Calculated properties

1. wurtzite AlP: GFN1-xTB (tight binding) lowest optical phonon at the zone centre (negative if imaginary) 94.17 cm⁻¹
2. BaCuO2 in Pmma, No. 51: MACE-MPA-0 (machine-learned potential) lowest optical phonon at the zone centre (negative if imaginary) 89.11 cm⁻¹
3. KTaO3 in Pm-3m, +2.4% biaxial strain in the (111) plane, other dimensions held: r2SCAN meta-GGA lowest optical phonon at the zone centre (negative if imaginary) -168.5 cm⁻¹
4. BiSbSeTe2 in R3m, No. 160: PBE+D3 lowest optical phonon at the zone centre (negative if imaginary) 43.75 cm⁻¹
5. ScInGa2N4 in Pm, +1.5% uniaxial strain along [100]: DFT (PBE) lowest optical phonon at the zone centre (negative if imaginary) 99.04 cm⁻¹
6. W2MoO9 in P4/mmm, No. 123: PET-OMat-S (machine-learned potential) lowest optical phonon at the zone centre (negative if imaginary) -319.1 cm⁻¹
7. anatase (TiO2), ε_biax = -1% in the (001) plane: Buckingham (force field) lowest optical phonon at the zone centre (negative if imaginary) 222.1 cm⁻¹
8. Zn6S2SeTe3 in Cm: SevenNet-0 (machine-learned potential) lowest optical phonon at the zone centre (negative if imaginary) 40.23 cm⁻¹
9. BiPCr2O6 in R3, No. 146: PET-OMat-S (machine-learned potential) (remark: not the ground state) lowest optical phonon at the zone centre (negative if imaginary) 113.1 cm⁻¹
10. ordered Ga0.75Al0.25P0.5As0.5 in Cm, No. 8, uniaxially strained by +0.75% along [001]: DFT (PBE) lowest optical phonon at the zone centre (negative if imaginary) 65.71 cm⁻¹
11. LiBSe2 in P3m1: DFT (PBE) lowest optical phonon at the zone centre (negative if imaginary) 39.33 cm⁻¹
12. Ge3Sb4 in P31c, No. 159: r2SCAN meta-GGA lowest optical phonon at the zone centre (negative if imaginary) 25.39 cm⁻¹